manganese ditelluride [Cmcm, orthorhombic], Al(Mn), 1-in-8 replacement by HSE06 hybrid DFT -> density of states within about 0.4 eV of the Fermi level 0.269 states/eV per atom, spin polarisation near the Fermi level 8.89 %, net spin moment of the cell 2.942 μB, largest spin moment on one atom 4.152 μB
TiCu3S4 [P-43m] by r2SCAN meta-GGA -> density of states within about 0.4 eV of the Fermi level 0.692 states/eV per atom
Al4MoTi [I-4m2, tetragonal], W(Mo), 1-in-4 replacement by HSE06 hybrid DFT -> density of states within about 0.4 eV of the Fermi level 0.366 states/eV per atom
CrGa2Pt9 [P4/mmm, tetragonal], Ge(Ga), 1-in-8 replacement by DFT (PBEsol) -> density of states within about 0.4 eV of the Fermi level 0.785 states/eV per atom, spin polarisation near the Fermi level 36.27 %, net spin moment of the cell 9.053 μB, largest spin moment on one atom 2.520 μB
SnTe8Zr3 [P6_3mc, hexagonal] by HSEsol -> density of states within about 0.4 eV of the Fermi level 0.296 states/eV per atom
BCo2LaP [I4mm, tetragonal], neutral B(P), 25-site supercell by HSE06 hybrid DFT -> density of states within about 0.4 eV of the Fermi level 0.370 states/eV per atom
AgAlBaH6 [F-43m, cubic], neutral V(Ag), 36-site supercell by DFT (PBEsol) -> density of states within about 0.4 eV of the Fermi level 0.098 states/eV per atom
Co7Ta [Fm-3m, cubic], Hf(Ta), 1-in-4 replacement by r2SCAN+rVV10 -> density of states within about 0.4 eV of the Fermi level 0.724 states/eV per atom, spin polarisation near the Fermi level -70.87 %, net spin moment of the cell 39.36 μB, largest spin moment on one atom 2.073 μB